CH2NH adsorbed on Al/Ir-terminated IrAl(110)
functional: r2SCAN+rVV10//rev-vdW-DF2
remark: the same calculation in rev-vdW-DF2 missed its lab check
E_ads (negative if bound): -1.88 eV
ΔE_f (vs. CH4(g), NH3(g), H2(g)): 0.81 eV

CH3NCH2 adsorbed on Mo(321)
functional: optB88-vdW//rev-vdW-DF2
remark: the same calculation in rev-vdW-DF2 missed its lab check
E_ads (negative if bound): -2.58 eV
ΔE_f (vs. CH4(g), NH3(g), H2(g)): 0.47 eV

HfCl4 on rutile TiO2(110) with a chlorinated surface of 2.6 terminal and 2.6 bridging Cl per nm², undissociated, 0.87 molecules/nm²
functional: HSE06-D3//r2SCAN+rVV10
remark: not checked against measurements; depends on the slab's thickness
adsorption energy E_ads (negative = exothermic): -1.33 eV

octafluorocyclobutane adsorbed on fluorinated monoclinic HfO2(-111), with 18.3 F per nm², undissociated, 0.76 molecules/nm²
functional: rev-vdW-DF2//r2SCAN+rVV10
remark: not checked against measurements; the surface is metastable, as it has a lower form
adsorption energy E_ads (negative = exothermic): -0.29 eV

SiF3N(CH3)2/MoSi2(110) (tetragonal phase, Mo/Si-terminated)
functional: rev-vdW-DF2
remark: this method missed its lab check
E_ads (negative if bound): -0.73 eV
formation energy against CH4(g), NH3(g), SiH4(g), HF(g) and H2(g): -3.31 eV

trimethylaluminum on Si(100)(2×1) with each dimer atom capped by one H, undissociated, 0.85 molecules/nm²
functional: RPA+rSE@PBEsol//r2SCAN+rVV10
remark: not checked against measurements; counts from the monomer, though the vapour can be largely dimers
adsorption energy E_ads (negative = exothermic): -0.53 eV

MeSO3H adsorbed on bare θ-TaN(0001), ending in Ta, undissociated, 1.12 molecules/nm²
functional: r2SCAN+rVV10
remark: this method missed its lab check; the surface is metastable, as it has a lower form; at best metastable, as a reacted form is lower in r2SCAN+rVV10
adsorption energy E_ads (negative = exothermic): -1.35 eV

ZrCp(NMe2)3 adsorbed on bare MgO(100), coverage 0.71 per nm², intact
functional: r2SCAN+rVV10
remark: not checked against measurements; a bond of the surface opens
adsorption energy E_ads (negative = exothermic): -1.24 eV

NO on clean Si0.5Ge0.5(100)-p(2×2) with buckled dimers, undissociated, 0.82 molecules/nm²
functional: RPBE-D3//r2SCAN+rVV10
remark: the same calculation in r2SCAN+rVV10 missed its lab check; one random arrangement of the alloy; at best metastable, as a reacted form is lower in r2SCAN+rVV10; a bond of the surface opens
adsorption energy E_ads (negative = exothermic): -0.72 eV

bis(N,N'-diisopropylacetamidinato)cobalt adsorbed on α-cristobalite SiO2(101) with 4.9 single silanols per nm², undissociated, 0.61 molecules/nm²
functional: RPBE-D3//r2SCAN+rVV10
remark: the same calculation in r2SCAN+rVV10 missed its lab check
adsorption energy E_ads (negative = exothermic): -1.15 eV

MeSH adsorbed on fluorinated α-Al2O3(0001), with 15.3 bridging F per nm², undissociated, 0.73 molecules/nm²
functional: ωB97M-V//r2SCAN+rVV10
remark: not checked against measurements
adsorption energy E_ads (negative = exothermic): -0.25 eV

HF adsorbed on the clean β-Si3N4(10-10) surface, undissociated, 0.76 molecules/nm²
functional: RPBE-D3//r2SCAN+rVV10
remark: not checked against measurements; at best metastable, as a reacted form is lower in r2SCAN+rVV10
adsorption energy E_ads (negative = exothermic): -0.48 eV